At the rev-vdW-DF2 level, interstitially dissolved boron just under the stepped (10-15) face of ruthenium (most stable subsurface site at depths of 2.15 to 4.3 Å, 1.0 B per nm²) (remark: this method missed its lab check on pure metals) shows an energy change on absorbing one boron atom from BH3 gas, leaving 3/2 H2 in the gas phase (negative if energy is released) of -0.10 eV and an energy referenced to boron adsorbed on the surface of 1.75 eV.
According to RPBE on rescaled rev-vdW-DF2 geometries, B at a subsurface interstitial site of the Al/Co-terminated CoAl(110) surface (most stable subsurface site at depths of 2.15 to 4.3 Å, 1.5 B per nm²) (remark: the same calculation in rev-vdW-DF2 missed its lab check on pure metals; a whole plane shifted sideways, so it may depend on the slab's size) has an energy change on absorbing one boron atom from BH3 gas, leaving 3/2 H2 in the gas phase (negative if energy is released) of 1.59 eV and an energy referenced to boron adsorbed on the surface of 2.28 eV.
According to rev-vdW-DF2, an interstitial B atom beneath the W(110) surface (1.8 B atoms/nm², lowest-energy site within 2.15 Å below the surface) (remark: this method missed its lab check on pure metals) has an energy change on absorbing one boron atom from BH3 gas, leaving 3/2 H2 in the gas phase (negative if energy is released) of 0.02 eV and an energy referenced to boron adsorbed on the surface of 1.21 eV.
According to r²SCAN+rVV10 on rescaled rev-vdW-DF2 geometries, an interstitial P atom beneath the Ir(100) surface (1.7 P atoms/nm², lowest-energy site within 2.15 Å below the surface) (remark: the same calculation in rev-vdW-DF2 missed its lab check on pure metals; the real surface reconstructs, unlike this one; a host atom moved far off its site) has an energy change on absorbing one phosphorus atom from PH3 gas, leaving 3/2 H2 in the gas phase (negative if energy is released) of -0.11 eV.
At the RPBE on rescaled rev-vdW-DF2 geometries level, S absorbed interstitially just under the Al-terminated Al3Ti(110) surface (most stable subsurface site at depths of 2.15 to 5 Å, 1.4 S per nm²) (remark: the same calculation in rev-vdW-DF2 missed its lab check on pure metals; metastable, as a structure with a displaced host atom lies over 1 eV lower) shows an absorption energy E_abs (S from gaseous H2S minus H2, negative values exothermic) of 2.27 eV and an energy referenced to sulfur adsorbed on the surface of 3.96 eV.
At the RPBE on rescaled rev-vdW-DF2 geometries level, interstitial P beneath the TiN(100) surface (most stable subsurface site at depths of 2.15 to 4.3 Å, 1.4 P per nm²) (remark: the same calculation in rev-vdW-DF2 missed its lab check on pure metals; metastable, as a structure with a displaced host atom lies over 1 eV lower) shows an energy change on absorbing one phosphorus atom from PH3 gas, leaving 3/2 H2 in the gas phase (negative if energy is released) of 8.58 eV and an energy referenced to phosphorus adsorbed on the surface of 8.31 eV.
At the rev-vdW-DF2 level, subsurface interstitial Cl under the N-terminated ε-TaN(10-11) surface (1.2 Cl atoms/nm², most stable site 2.15 to 4.3 Å deep) (remark: this method missed its lab check on pure metals; metastable, as a structure with a displaced host atom lies lower) shows an absorption energy E_abs of Cl referenced to HCl(g) − 1/2 H2(g) (negative when exothermic) of 7.17 eV and an energy referenced to chlorine adsorbed on the surface of 9.65 eV.
According to r²SCAN+rVV10 on rescaled rev-vdW-DF2 geometries, subsurface interstitial B under the Al-terminated γ-TiAl(110) surface (indices of the four-atom cell, 1.5 B atoms/nm², most stable site up to 2.15 Å deep) (remark: the same calculation in rev-vdW-DF2 missed its lab check on pure metals; the slab may have a lower magnetic state) has an energy change on absorbing one boron atom from BH3 gas, leaving 3/2 H2 in the gas phase (negative if energy is released) of -1.00 eV and an energy referenced to boron adsorbed on the surface of -0.67 eV.